DFT results

Within HSE06 (partly with r2SCAN force constants) + T-matrix and Boltzmann transport, Na on C's site in 3C-SiC (space group F-43m) (charge +2, 1 unpaired electron, Na relaxed off the site, no free-carrier scattering, 1e20 defects/cm³) (remark: the same calculation in r2SCAN missed its lab check on dopants that give free carriers; leaves out scattering by the defect's spin or reorientation; from a small supercell, whose images affect the defect strongly; rough, as an atom is too loosely held to be harmonic) is found to have a mean phonon-defect scattering rate from the mass change alone (2 THz) of 0.010 ns⁻¹, a mean phonon-defect scattering rate from the mass change alone (3 THz) of 0.055 ns⁻¹, a mean phonon-defect scattering rate from the mass change alone (4 THz) of 0.19 ns⁻¹, a mean phonon-defect scattering rate from the mass change alone (6 THz) of 1.3 ns⁻¹, a mean phonon-defect scattering rate from the mass change alone (8 THz) of 6.9 ns⁻¹ and a mean phonon-defect scattering rate from the mass change alone (12 THz) of 6.3 ns⁻¹.